Computed values

Ta(NH2)(HI)I adsorbed on the N-terminated (10-11) surface of ε-TaN by rev-vdW-DF2 (remark: this method missed its lab check; some starts fell apart, so it may be short-lived) => formation energy (against Ta(s), HI(g), NH3(g) and H2(g)) -3.94 eV